Calculated properties

formula; system; functional; remark; result
In-Ga-Zn oxide (amorphous, 5:1:3 metal atomic ratio); "Zn atom (neighbours O at 1.90, 1.94, 1.99 and 2.02 Å; nearest metal Zn at 2.95 Å; 2.53 Å from the defect) at interstitial H (charge +1; as a hydroxyl; nearest metals Ga at 2.4 Å, Zn at 2.5 Å, Zn at 2.6 Å, Zn at 3.1 Å and Ga at 3.2 Å)"; r2SCAN meta-GGA; "such values missed their lab check; a learned potential made the glass; includes a lasting rearrangement of the glass; the sign means little, as η is near 1"; "QCC C_Q for Zn-67 -18.5 MHz; asymmetry parameter η of the electric field gradient tensor 0.98"
amorphous InGaZnO4 (cooled at 270 K/ps); Zn atom (bonded to 4 O at 1.90 to 2.08 Å), defect-free, quenched sample 6; r2SCAN with semicore states; "such values missed their lab check; a learned potential made the glass; the sign means little, as η is near 1"; QCC C_Q for Zn-67 29.3 MHz
amorphous In-Zn mixed oxide with a molar In-to-Zn ratio of 1:3; "Zn atom (bonded to 5 O; 2.67 Å from the defect) at interstitial H (charge -1; as H on metal; nearest metals Zn at 1.7 Å, Zn at 1.7 Å, Zn at 2.5 Å, Zn at 2.7 Å and Zn at 2.8 Å)"; LAK on r2SCAN geometries; "such values missed their lab check; a learned potential made the glass; usually not the lowest form at this charge"; QCC C_Q for Zn-67 -12.9 MHz
amorphous Ga-Zn mixed oxide with a molar Ga-to-Zn ratio of 1:5; Zn atom (bonded to 4 O at 1.93 to 2.04 Å), sample 1, generated by quenching, no defect introduced; r2SCAN meta-GGA; "such values missed their lab check; a learned potential made the glass"; "QCC C_Q for Zn-67 20.6 MHz; asymmetry parameter η of the electric field gradient tensor 0.51"